DFT results

MS-PBEl predicts that tetragonal CeCu₂Si₂ (I4/mmm) has a density of states within about 0.2 eV of the Fermi energy of 1.066 states/eV per atom.

r2SCAN+D3(BJ)-ATM+SOC gives As substituting for Te in Ag2SnSe2Te (Cm) (1 in 6) (remark: doubtful: it includes the strain energy of another functional's geometry) a substitution energy of 0.60 eV.

DFT-HSE06 gives tetragonal Fe₂B(1 0 0) (I4/mcm) (5.0 Å thick film) a net magnetic moment μ of 1.73 μB per atom.

DFT-r2SCAN predicts that Mn substituting for Co in Fe2CoGe (F-43m) (1 in 8) has a density of states within about 0.4 eV of the Fermi energy of 0.612 states/eV per atom, a spin polarisation in the vicinity of the Fermi level of -31.42 %, a total spin moment per cell of 48.37 μB and a largest on-site spin moment of 3.003 μB.

DFT-PBEsol predicts that the neutral oxygen self-interstitial in trigonal K₃TiNb₂O₉ (P-3m1) (30 atoms per supercell, pure elements as reference) has a formation energy E_f of 0.76 eV.

rVV10 predicts that an ultrathin sheet of monoclinic ordered MoS₁.₄Se₀.₂Te₀.₄ (Cm) (2 monolayers) has a cleavage energy Ecl of 0.47 J/m².

rVV10 gives a sheet of Bi2Se2Te (R3m) (2 layers) (remark: doubtful) an electron affinity (EA) of 4.76 eV.

DFT-HSE06 predicts that a thin (010)-oriented layer of Pt₅Ni (approximately 12 Å thick, with Pd on the outermost Pt sites) has a density of states within about 0.2 eV of the Fermi energy of 0.432 states/eV per atom, a spin polarisation in the vicinity of the Fermi level of -15.85 % and a largest on-site spin moment of 1.501 μB.

EAM (force field) predicts that tetragonal Co₂Ni₃Cu₂ (I4mm) has a G_VRH of 69.74 GPa, a VRH-averaged elastic modulus E of 181.4 GPa, a C11 of 276.5 GPa, a C12 of 61.85 GPa, a C13 of 124.7 GPa and a C33 of 192.8 GPa.

DFT-r2SCAN predicts that Ti substituting for Cu in chalcostibite CuSbS2 (Pnma) (25% Ti) has a lattice constant a of 6.310 Å, a b lattice parameter of 3.808 Å, a unit-cell parameter c of 14.16 Å, an average distance from the dopant site to its 4 nearest neighbors of 2.393 Å and a volumetric strain based on volume per atom of 1.135 %.

DFT-PBEsol predicts that a substitutional potassium impurity at the barium site in rhombohedral Ba₃SrAs (R-3m) (1 out of 21) has a density of states within about 0.4 eV of the Fermi energy of 1.183 states/eV per atom.

DFT-HSE06 gives a neutral Nb vacancy in Ti2NbSn (P4/mmm) (32-atom cell) a density of states within about 0.4 eV of the Fermi energy of 0.660 states/eV per atom.

SevenNet-l3i5 (machine-learned potential) gives triclinic ordered Sr₀.₅Ca₀.₅RuPb₂O₆ (P-1) a V/N of 14.9 Å³/atom.

DFT-PBEsol predicts that tetragonal LiCuAl₂Se₄ (I-42m) has a lattice constant a of 5.499 Å, a unit-cell parameter c of 11.53 Å, a density of 4.196 g/cm³, a mean nearest-neighbour distance of 2.408 Å and an Al–neighbour distance averaged over the 4 closest atoms of 2.413 Å.

DFT-r2SCAN predicts that a neutral Co vacancy (next to 10 Co and 2 Mn) in MnCo7 (Fm-3m) (32-atom cell) has an average outward displacement of the defect's nearest neighbors of -0.027 Å and a maximum host-atom displacement Δr_max of 0.106 Å.

vdW-DF2 predicts that orthorhombic TaRhP(0 0 1) (Pnma) (14.3 Å thick film) has an electron work function of 4.69 eV.